Simulation summary

Al4PAs3 (R3m), under biaxial strain of +2% in the (0001) plane
functional: PET-OMAD-S (machine-learned potential)
strain energy: 8.346 meV/atom
mean in-plane stress (negative in compression): 2.933 GPa

Hg2SnSiAs4 (I-4), biaxially strained by +2% in the (001) plane, cell otherwise fixed
functional: DFT (r2SCAN)
remark: without LO-TO splitting
highest optical phonon frequency at Γ: 343 cm^-1

Al2PAs (R3m), +0.75% biaxial strain in the (0001) plane
functional: DFT (r2SCAN)
perpendicular strain ε_⊥ along the (0001) normal: -0.368 %

TlGaCl2F4 (C2/m)
functional: hybrid DFT (HSE06)
calculated bandgap energy: 2.63 eV

RuGe2 (C2/m), +0.5% [100] uniaxial strain
functional: PET-MAD-S 1.6 (machine-learned potential)
strain energy: 0.282 meV/atom
axial stress under uniaxial loading (tensile positive): 1.159 GPa

Al3In5 (Amm2)
functional: mBEEF
cell volume per atom: 22.3 Å³/atom

Mn3ZnC (Pm-3m)
functional: DFT (PBEsol)
remark: doubtful: two programs disagree under PBEsol
net magnetization: 1.09 μ_B/atom
lab value: saturation moment per atom = 0.6 μB (perovskite)

PdAuAgIn2 (P3m1)
functional: DFT (r2SCAN)
E_form: -0.24 eV atom⁻¹

KGe2H3O5 (P1)
functional: MACE-MPA-0 (machine-learned potential)
E_form: -1.37 eV atom⁻¹

AuGeTaO5 (C2/c)
functional: DFT (PBEsol)
cell volume per atom: 14.0 Å³/atom

ZnIn2TiO6 (R3)
functional: DFT (PBEsol)
cell volume per atom: 11.5 Å³/atom

Sb2O2Se (I4/mmm)
functional: hybrid DFT (HSE06)
calculated bandgap energy: 0.54 eV